According to r2SCAN+U, Ge2 Ni1 O5 in P-1 has a magnetic moment per atom of 0.00 μB per atom. At the r²SCAN level, Nb4 Ni5 Si3 in P21/m shows a magnetic moment per atom of 0.27 μB per atom. At the r2SCAN+U level, Ag2 Cu1 O2 in Immm shows a magnetic moment per atom of 0.00 μB per atom. According to r²SCAN, BaIr5B3 in Fmmm has a magnetic moment per atom of 0.00 μB per atom. According to r²SCAN, SrCaAu2As2 in Imm2 has a magnetic moment per atom of 0.00 μB per atom. At the r2SCAN+U level, O5 W2 in C2/c shows a magnetic moment per atom of 0.00 μB per atom. According to r2SCAN+rVV10, C1 Cu2 Se3 in P-1 has a magnetic moment per atom of 0.00 μB per atom. According to HSE06, Al2 O5 W1 in P-1 has a magnetic moment per atom of 0.00 μB per atom. At the HSE06 level, Cs4MnFe3O8 in P1 (remark: the magnetic order is undecided) shows a magnetic moment per atom of 0.06 μB per atom. According to r2SCAN+U, LiCu3Mn5O12 in P2/m has a magnetic moment per atom of 0.71 μB per atom. At the r²SCAN level, La1 Pd2 Ti4 in Cmmm shows a magnetic moment per atom of 0.00 μB per atom. At the r²SCAN level, SrMg2O3 in P21/m shows a magnetic moment per atom of 0.00 μB per atom.